DFT results

According to DFT (PBE), the (100) Mg5ZnO6 surface in C2/m (13.6 Å film) has an average nearest-neighbor distance of 2.075 Å, a slab thickness between the outermost nuclei of 12.08 Å and a minimum nearest-neighbour distance of 2.014 Å.
At the DFT (PBEsol) level, the (110) Cu4OS surface in P-43m (6.4 Å film) shows an average nearest-neighbor distance of 1.923 Å, a slab thickness between the outermost nuclei of 4.296 Å and a minimum nearest-neighbour distance of 1.870 Å.
According to DFT (PBEsol), the (110) RuNiGe2 surface in P4/mmm (6.4 Å film) has an average nearest-neighbor distance of 2.504 Å, a slab thickness between the outermost nuclei of 4.505 Å and a minimum nearest-neighbour distance of 2.419 Å.
According to DFT (PBE), the (10-10) facet of quartz (silicon dioxide) in P3121 (7.2 Å film) has an average nearest-neighbor distance of 1.569 Å, a slab thickness between the outermost nuclei of 6.349 Å and a minimum nearest-neighbour distance of 1.539 Å.
At the DFT (PBEsol) level, the (111) AuSn2 surface in Fm-3m (7.7 Å film) shows an average nearest-neighbor distance of 2.846 Å, a slab thickness between the outermost nuclei of 5.731 Å and a minimum nearest-neighbour distance of 2.796 Å.
According to DFT (PBEsol), the (110) Hf4TiN5 surface in I4/mmm (4.5 Å film) has an average nearest-neighbor distance of 2.167 Å, a slab thickness between the outermost nuclei of 2.354 Å and a minimum nearest-neighbour distance of 2.111 Å.
According to DFT (r2SCAN), the (110) zinc-blende beryllium sulphide surface (10.3 Å film) has an average nearest-neighbor distance of 2.063 Å, a slab thickness between the outermost nuclei of 8.793 Å and a minimum nearest-neighbour distance of 2.019 Å.
According to DFT (PBE), the (11-20) ZrNbC2 surface in R-3m (9.7 Å film) has an average nearest-neighbor distance of 2.176 Å, a slab thickness between the outermost nuclei of 7.992 Å and a minimum nearest-neighbour distance of 2.074 Å.
According to DFT (PBE), the (110) TiNiSi surface in F-43m (5.9 Å film) has an average nearest-neighbor distance of 2.342 Å, a slab thickness between the outermost nuclei of 3.936 Å and a minimum nearest-neighbour distance of 2.323 Å.
At the DFT (PBEsol) level, the (100) Li2ScInO4 surface in I-4m2 (4.2 Å film) shows an average nearest-neighbor distance of 2.091 Å, a slab thickness between the outermost nuclei of 2.396 Å and a minimum nearest-neighbour distance of 1.986 Å.
According to DFT (PBEsol), the (001) FeSi-type osmium monosilicide surface in P213 (7.1 Å film) has an average nearest-neighbor distance of 2.385 Å, a slab thickness between the outermost nuclei of 5.508 Å and a minimum nearest-neighbour distance of 2.334 Å.
At the DFT (LDA) level, the (0001) Mn3Ga surface in P63/mmc (8.1 Å film) shows an average nearest-neighbor distance of 2.354 Å, a slab thickness between the outermost nuclei of 6.640 Å and a minimum nearest-neighbour distance of 2.273 Å.
At the DFT (PBEsol) level, the (100) HgGeSe2 surface in Pmn21 (5.9 Å film) shows an average nearest-neighbor distance of 2.419 Å, a slab thickness between the outermost nuclei of 4.505 Å and a minimum nearest-neighbour distance of 2.290 Å.
At the DFT (PBEsol) level, the (10-10) MnFeTe2 surface in P-3m1 (10.6 Å film) shows an average nearest-neighbor distance of 2.567 Å, a slab thickness between the outermost nuclei of 9.506 Å and a minimum nearest-neighbour distance of 2.476 Å.
At the DFT (PBE) level, the (001) surface of Pt2Ni3 in C2/m (4.2 Å film) shows an average nearest-neighbor distance of 2.509 Å, a slab thickness between the outermost nuclei of 2.921 Å and a minimum nearest-neighbour distance of 2.508 Å.
At the DFT (PBEsol) level, the (11-20) ZrWC2 surface in P-6m2 (4.6 Å film) shows an average nearest-neighbor distance of 2.075 Å, a slab thickness between the outermost nuclei of 3.175 Å and a minimum nearest-neighbour distance of 1.978 Å.